First-principles data

We ran DFT (r2SCAN) on a (0 1 2) slab of MnFe3B4 in #6 (2 B termination above MnFe) and found that its workfunction is 4.86 eV.
When a self-trapped electron in K6Si2O7 in P21/c is calculated with DFT (r2SCAN) (remark: no self-trapped carrier was found), the self-trapping energy EST is 0.00 eV.
We ran r2SCAN+rVV10 with HSE06 band edges on a N-on-Te substitution in Zn2TeSe in #156 (at the defect's most favorable μ limit) and found that its defect formation enthalpy with the Fermi energy at midgap is 1.39 eV.
We ran DFT (r2SCAN) on a (1 0 0) slab of InP4N7 in #31 (InN termination above P, from the bulk band edges) and found that its conduction band minimum below the vacuum level is 1.57 eV.
We ran DFT (r2SCAN) on a (0 1 0) slab of Tm4Ni2InGe4 in #12 (Tm4Ni2InGe4 termination above Tm4Ni2InGe4) and found that its azimuthally averaged tensile surface stress is 1.6 N/m.
We ran r2SCAN with HSE06 band edges on a Cr-on-Sn substitution in Li2ZnSnSe4 in #7 and found that its emission bandwidth at 300 K for hole capture by a center of charge -1 is 0.37 eV.
When the (10-11) surface of La5Si3O13 in P63/m (ending in half a plane of O over La, O, half a plane of O and LaSiO, from the bulk band edges) is calculated with hybrid DFT (HSE06), the conduction band minimum below the vacuum level is 2.39 eV.
We ran DFT (r2SCAN) on the (110) surface of WGe2 in I4/mmm (ending in WGe2 over WGe2) and found that its surface energy per unit area is 1.85 J m⁻².
When a (0 0 1) slab of Y3Cu2 in #65 (a half-occupied layer of Y termination above YCu2) is calculated with DFT (r2SCAN), the surface energy per unit area is 1.30 J m⁻².
We ran DFT (r2SCAN) on a (0001) slab of YCo(CN)6 in #194 (a half-occupied layer of Co termination above 3 C, from the bulk band edges) and found that its ionization potential is 7.49 eV.
We ran PBE0 on a Ba-on-Hf substitution next to a N-on-O substitution in monoclinic HfO2 in #14 (remark: the host may rearrange around Ba_Hf–N_O(+3); the host may rearrange around Ba_Hf(0); the host may rearrange around N_O(+3)) and found that its binding energy for Ba_Hf^× + N_O^••• -> (Ba_Hf–N_O)^••• (isolated defects minus complex) is 3.15 eV.
When a (1 5 0) slab of Sr2Nb2O7 in #36 (SrO2 termination above Nb, from the bulk band edges) is calculated with hybrid DFT (HSE06), the conduction band minimum below the vacuum level is 3.12 eV.
When a (1 0 0) slab of Sc3ZrO in #8 (Sc3Zr termination above O and Sc) is calculated with DFT (r2SCAN), the workfunction is 3.91 eV.
We ran r2SCAN+rVV10 with HSE06 band edges on Ni on In's site in Ag2InAlTe4 in I-4 (in the growth that favours it most) and found that its defect formation enthalpy with the Fermi energy at midgap is 0.88 eV.
When a (0 1 0) slab of HgCdTe2 in #31 (HgTe termination above HgTe, from the bulk band edges) is calculated with r2SCAN+rVV10, the ionization potential is 5.20 eV.
When the (11-1) surface of HfVF6 in C2/m (ending in half a plane of F over F, HfVF2, F, 2 F and F) is calculated with r2SCAN+U, the unoccupied surface-state position below the conduction band edge is 0.63 eV and the azimuthally averaged tensile surface stress is 0.0 N/m.
When the Bi vacancy in Ba2BiInSe5 in #36 is calculated with r2SCAN+rVV10 with HSE06 band edges (remark: further charges may be stable), the (3+/+) defect level above the top of the valence band is 0.11 eV, the (3+/+) defect level below the bottom of the conduction band is 1.67 eV, the (+/2-) defect level above the top of the valence band is 0.86 eV, the (+/2-) defect level below the bottom of the conduction band is 0.92 eV, the (2-/3-) defect level above the top of the valence band is 0.93 eV and the (2-/3-) defect level below the bottom of the conduction band is 0.85 eV.
When the neutral Al vacancy in Mn3Al9Si in #194 (12k site at (0.2, 0.41, 0.56), Al-rich conditions) is calculated with DFT (r2SCAN), the E_f (unrelaxed) is 1.49 eV and the total magnetic moment change ΔM is 0.4 μ_B.
We ran hybrid DFT (HSE06) on the (001) surface of K2SnCl4·H2O in Pnma (ending in 2 Cl over 2 K, from the bulk band edges) and found that its conduction band minimum below the vacuum level is 1.79 eV.
We ran RPA+ on HSE06's orbitals on Cl diffusing interstitially in orthorhombic Si2N2O (q = -1) (remark: this method missed its lab check) and found that its barrier height for migration in the [0 0 1] direction is 0.62 eV.
We ran hybrid DFT (HSE06) on Li on Sr's site in BaSrAg2Te2F2 in P4mm and found that its (0/-) defect level above the top of the valence band is 0.07 eV and its (0/-) defect level below the bottom of the conduction band is 2.22 eV.
We ran r2SCAN+rVV10 with HSE06 band edges on the In vacancy in InAl4Sb5 in #44 (remark: further charges may be stable) and found that its zero-phonon line for hole capture in charge state -3 is 0.96 eV, its Franck–Condon relaxation energy on hole trapping by the -3 charge state is 0.09 eV, its peak emission energy Eem for hole capture at charge -3 (if radiative) is 0.86 eV and its emission bandwidth at 300 K for hole capture by a center of charge -3 is 0.16 eV.
When LaAlSi2 in #164 is calculated with DFT (r2SCAN), the distance between nearest silicon atoms is 2.41 angstrom, the shortest Al–Si bond length is 2.51 angstrom and the shortest La–Si bond length is 3.15 angstrom.
We ran hybrid DFT (HSE06) on a (0 0 1) slab of chalcopyrite MgSnSb2 (a half-occupied layer of Sb termination above MgSn, from the bulk band edges) and found that its conduction band minimum below the vacuum level is 4.04 eV.